- InPdTi2 in P4/mmm, silver substituting for palladium, 1 in 8: HSE12s density of states within about 0.4 eV of the Fermi level 0.881 states/eV per atom